Calculated properties

We ran r2SCAN meta-GGA on Sc5Ru3 (P6_3/mcm, hexagonal) and found that its average volume per atom is 18.8 Å^3/atom. When La9As5O5 (P4/n, tetragonal) is calculated with r²SCAN+rVV10, the average volume per atom is 24.5 Å^3/atom. We ran r2SCAN meta-GGA on YThZn17 (R3m, rhombohedral) and found that its ρ_calc is 7.97 g/cc, its decomposition energy (negative if stable) is 2 meV/atom, its crystal binding energy relative to isolated atoms is 2.12 eV/atom and its density of states at the Fermi energy is 0.19 per eV per atom. We ran r2SCAN meta-GGA on the (012) surface of Zr3C2 (Fddd) and found that its workfunction is 3.11 eV. When the (0001) surface of Li5Cu2Si2 (P-3m1) is calculated with r2SCAN meta-GGA (remark: on (0001), O next to Li, H to Cu and Si), the H2O dissociated-state energy with the fragments next to each other (r2SCAN meta-GGA) is -0.78 eV. We ran DFT (PBEsol) on Tc5Si3 (I4/mcm) and found that its ρ_calc is 9.05 g/cc and its density of states at the Fermi energy is 0.87 per eV per atom. Experiment gives Tc5Si3 (phase not stated) a density of 8.968 g/cm³ (X-ray). We ran PET-MAD, on structures that it relaxed and DFT didn't on 2H-BaNiO3(10-10) (P6_3/mmc, hexagonal) (remark: on (10−10), O next to Ba, H to O) and found that its ΔE‡(H2O* dissociation, MLIP//MLIP) is 0.77 eV, its transition-state energy E_TS for dissociative adsorption of H2O (ML force field for both relaxation and energies) is -0.23 eV and its machine-learned force field (MLFF) energy of side-by-side H2O dissociation products at MLFF-optimized geometries is -0.27 eV. We ran r2SCAN meta-GGA on Zr6N5 (C2/m, monoclinic) and found that its ΔE_f is -1.79 eV/atom. When AgMg3O4(100) (Pm-3m, cubic) is calculated with the study of a molecule's splitting in DFT (RPBE, on a path from the gas that only a learned potential relaxed) (remark: on the MgO side of (100)), the DFT-RPBE H2O dissociation barrier starting from the gas-phase molecule is 0.00 eV. We ran DD-r²SCANH with spin-orbit coupling on KAgZrS3 (P2_1/m, monoclinic) and found that its theoretical bandgap is 2.05 eV. When Ca3Bi2O (Cmcm, orthorhombic) is calculated with r²SCAN+rVV10, the particle elongation (Gibbs–Wulff construction) is 1.08, the flatness of the equilibrium crystal habit is 1.13, the proportion of the equilibrium particle surface occupied by the dominant facet type is 26 %, the area-averaged γ of the equilibrium crystal shape (ECS) is 0.72 J m⁻², the formation energy of a 5 nm nanoparticle is -1.543 eV/atom and the Wadell sphericity of the Wulff polyhedron is 0.94. When TmAl (Cmcm) is calculated with r²SCAN+rVV10 (remark: 4f moments left out; the magnetic order is undecided), the net magnetization is 0.17 Bohr magnetons per atom. When GaAl4Sb5 (Imm2) is calculated with r2SCAN meta-GGA, the average volume per atom is 29.3 Å^3/atom. We ran r2SCAN meta-GGA on Nb5Te4 (I4/m, tetragonal) and found that its shear modulus is 42 GPa and its tensile modulus is 107 GPa. When SrPdAl6(201) (P4/mmm, tetragonal) is calculated with r2SCAN meta-GGA, the surface formation energy is 1.17 J m⁻². We ran PBE0 on Li2SiF6 (Fm-3m, cubic) and found that its theoretical bandgap is 10.14 eV. We ran r2SCAN meta-GGA on rock-salt ZrN and found that its net magnetization is 0.00 Bohr magnetons per atom. When hexagonal ReB2 (P63/mmc) is calculated with r2SCAN meta-GGA, the net magnetization is 0.00 Bohr magnetons per atom. We ran r²SCANh on CaGe2O5 (Pbam) and found that its theoretical direct band gap is 4.79 eV, its bandgap calculated with spin–orbit coupling (SOC) is 4.79 eV, its ρ_calc is 5.12 g/cc and its decomposition energy (negative if stable) is -10 meV/atom. Measurements on CaGe2O5 (phase not stated) find a density of 4.86 g/cm³. When thortveitite-type In2Si2O7 is calculated with r2SCAN meta-GGA, the particle elongation (Gibbs–Wulff construction) is 1.12, the flatness of the equilibrium crystal habit is 1.28, the proportion of the equilibrium particle surface occupied by the dominant facet type is 51 %, the area-averaged γ of the equilibrium crystal shape (ECS) is 1.19 J m⁻², the formation energy of a 5 nm nanoparticle is -2.393 eV/atom and the Wadell sphericity of the Wulff polyhedron is 0.90. When AgGaTe2 (I-42d, tetragonal) is calculated with r²SCANh, the theoretical direct band gap is 1.29 eV, the ρ_calc is 5.88 g/cc and the decomposition energy (negative if stable) is -48 meV/atom. In the lab, it shows a band gap of 1.32 eV (chalcopyrite, 298 K, direct) and a density of 6.05 g/cm³ (chalcopyrite, X-ray). We ran r2SCAN meta-GGA on ordered Nd2Zr1.5Ti0.5O7 (R-3m, rhombohedral) and found that its shear modulus is 96 GPa and its tensile modulus is 244 GPa. When YCo4B (P6/mmm, hexagonal) (double counting: fixed, kelvin: 600) is calculated with r²SCAN+DMFT at 600 K with a fixed double counting, the smaller of the magnetic-ion shares of the valence and conduction band edge states in DMFT, taken as 0 when no gap exists or a wide band sets it is 0.00 %. We ran r2SCAN meta-GGA on zinc-blende BP (F-43m) and found that its theoretical bandgap is 1.41 eV. Experiment gives it a band gap of 2.0 eV (298 K).